Simulation summary

1. FePd2Ni in P2/m, at 4 GPa: DFT (PBEsol) magnetization M 1.09 μ_B/atom
2. TiSeS4 in P2/m, #10, (100) biaxial strain, ε = -2.4%: r2SCAN meta-GGA theoretical direct gap Eg,dir 0.797 eV
3. FeNb2S6 in Cm, #8, +1.6% axial strain in the [010] direction: r2SCAN+D3(BJ) (remark: doubtful) electron effective mass m* 0.52 m_e
4. Pb3Cd2S5 in I4/mmm, +1.5% biaxial strain in the (100) plane: r2SCAN+rVV10 reciprocal of the direction-averaged inverse hole effective mass 0.239 m_e, strain energy Es 3.767 meV per atom, direction-averaged in-plane stress σip (positive for tension) 1.657 GPa
5. NaMnAsO4 in I-4, spins parallel: DD-RSH-CAM magnetization M 0.71 μ_B/atom
6. HfTi2Cr2N5 in R3m, #160, (10-10) biaxial strain, ε = -3.6%: r2SCAN meta-GGA ε⊥ (normal to the (10-10) plane) 2.299 %
7. MnNi3Te2Se2 in Cmm2: PBEsol+SOC density of states N(E) averaged over approximately EF ± 0.2 eV 0.570 states/eV per atom
8. Ca3TaO6 in C2/m, #12: MS-PBEl density of states N(E) averaged over approximately EF ± 0.2 eV 0.900 states/eV per atom
9. ordered GaAs0.5Sb0.5 in R3m, #160, (10-10) biaxial strain, ε = +1%: DFT-LDA density of states N(E) averaged over approximately EF ± 0.2 eV 0.032 states/eV per atom
10. ordered Hf0.5Zr0.5Ag4 in C2/m, #12, +3.6% axial strain in the [100] direction: DFT (PBEsol) V/N 17.7 Å3/atom
11. Cu2Ga2S3Te in C2, #5: HSE06 hybrid DFT V/N 20.9 Å3/atom
12. ordered Ag2Te0.5Se2.5 in I4/m, #87: HSE06 hybrid DFT theoretical Eg 0.00 eV
13. MgZn5S4Se2 in P3m1, #156, at 3 GPa: DFT (PBEsol) theoretical direct gap Eg,dir 1.712 eV
14. Al5NPAs3 in R3m, #160: r2SCAN meta-GGA theoretical direct gap Eg,dir 0.311 eV
15. MnPd2Li in Fm-3m, #225: DFT-LDA magnetization M 1.08 μ_B/atom
16. cubic CuZrF6 in Fm-3m, #225: HSE06+D3(BJ) (remark: doubtful: the run may have ended in a false, metastable or unconverged electronic or spin state) highest spin magnetic moment among all atomic sites 0.824 Bohr magnetons